First-principles data

Compound, Space group, Method, Remark, Result
HfPbS₃Te, P3m1, r2SCAN, doubtful: it includes the strain energy of another functional's geometry, ΔEf -0.90 eV per atom
SnZn4Te5, Imm2, r2SCAN, -, ΔEf -0.41 eV per atom
Nb₂RuCu, Cmmm, PBEsol, -, Poisson's ratio νH in the Hill approximation 0.370; longitudinal wave velocity of the polycrystalline aggregate 5.570 km/s; polycrystalline transverse sound velocity 2.533 km/s; θD^el 344.7 K
cubic Na3SbSe4, I-43m, r2SCAN, -, ΔEf -0.89 eV per atom